Within PBEsol, the BaYb2NiO5(1 0 0) surface in Immm, No. 71 (film 3.7 angstroms in thickness) (remark: 4f levels left out) is found to have an ionisation energy of 3.71 eV.

the NbCoGe(1 1 0) surface in F-43m, No. 216 (film 10.0 angstroms in thickness) was studied in r2SCAN, where its ionisation energy equals 4.29 eV.

Within HSE06, a neutral C vacancy in a sheet of CoC4N2H4Cl2 (simulation box of 26 atoms) (remark: doubtful) is found to have an ionisation energy of 6.30 eV.

Within PBEsol, the MgS2(0 0 1) surface in Pa-3, No. 205 (film 6.1 angstroms in thickness) is found to have an ionisation energy of 5.66 eV.

Within r2SCAN, the KCuTe(11-20) surface in P6_3/mmc, No. 194 (film 6.6 angstroms in thickness) is found to have an ionisation energy of 4.35 eV.

the FeSeS(0 1 0) surface in P2_1/c, No. 14 (film 13.8 angstroms in thickness) was studied in HSE06 (remark: doubtful: the k-points may have missed a band edge, or a crossing of bands), where its ionisation energy equals 5.57 eV.

Within LAK, a sheet of ScOI in C2/m (2 layers) is found to have an ionisation energy of 5.97 eV.

The (100) surface of InAl4PSb4 in I-4 (19.2 Å film) was studied in MGGAC, where its ionisation energy equals 5.62 eV.

Within WC, the InSeO3F(0 0 1) surface in P-1, No. 2 (film 19.6 angstroms in thickness) is found to have an ionisation energy of 6.83 eV.

A (010)-oriented slab of Cs2HOCl (slab thickness of about 9 Å, indexed in the ordered cell, Cs atoms nearest the surface replaced with K) was studied in PBEsol, where its ionisation energy equals 4.87 eV.

Within TASK, the ordered Mg0.5Cd0.5S0.75Se0.25(0 1 0) surface in Cm, No. 8 (film 6.2 angstroms in thickness) is found to have an ionisation energy of 6.22 eV.

the Ba2CaAg2S4(0 1 0) surface in C2/m, No. 12 (film 8.1 angstroms in thickness) was studied in HSE12, where its ionisation energy equals 4.57 eV.